First-principles data

[r2SCAN] ScPtPd2 (P4/mmm): N(E) within ~0.4 eV of EF = 0.655 states/eV per atom
[r2SCAN] CuNb₂C MAX phase: N(E) within ~0.2 eV of EF = 0.644 states/eV per atom
[HSE06] Zn₆Cu₄PdNi (I4/mmm) (remark: doubtful: it includes the strain energy of another functional's geometry): E_f = -0.21 eV per atom
[SCAN] TaSr₂N₃ (C2/c), arsenic at the nitrogen position (site 1 of 4), 1 in 12 (remark: doubtful: it includes the strain energy of another functional's geometry): ΔE_sub = 1.85 eV